At the DFT (PBEsol) level, α-VIr (space group Cmmm) (-1.5% uniaxial strain along [100]) shows a calculated band gap of 0.00 eV.
At the DFT-LDA level, SnPbCdO2Cl2 (space group Cm) shows an energy of formation of -1.40 eV/atom.